Computed values

## Ru2CoCuAl8 (space group P4/mmm), neutral Ru vacancy (next to 8 Al and 2 Co), 24-atom cell
DFT (LDA) results
electronic DOS in a window of about ±0.4 eV centered on the Fermi energy: 0.412 states/eV per atom

## Ti₆HfN₇ (space group I4/mmm), nitrogen-site sulfur (site 3 of 4), with 7.14% sulfur
WC results
electronic DOS in a window of about ±0.4 eV centered on the Fermi energy: 0.385 states/eV per atom